Task: estimate the r2SCAN meta-GGA result for As2 Ca1 Cr1 Cu1 (I$\bar{4}$m2).
Answer: site moments (Cr) 3.00 μB, site moments (Cu) -0.04 μB and site moments (As) -0.14 μB

Q: What does r2SCAN+U give for Co1 Na2 O4 Pd1 (P2/m)?
A: The site moments (Pd) is 0.51 μB.